Simulation summary

formula & space group & system & method & result & lab value \\
\hline
HfWO$_5$ & I4mm & - & HSEsol & calculated VBM–CBM gap 2.89 eV & - \\
In$_5$GaP$_6$ & P$\bar{4}$m2 & - & r²SCAN & average electron effective mass 0.09 m₀ & - \\
Al2AsSb & R3m & +1% biaxial strain in the (0001) plane, other dimensions held & PET-OMat-S+D3(BJ) (machine-learned potential) & E(ε) − E(0) 2.357 meV atom⁻¹; ⟨σ$_∥$⟩ (tension positive) 1.434 GPa & - \\
HgTe & P3221 & at 1 GPa & rev-vdW-DF2 & calculated minimum direct band gap 0.579 eV & HgTe (F-43m) at ambient pressure: band gap = 0.0 eV (300 K) \\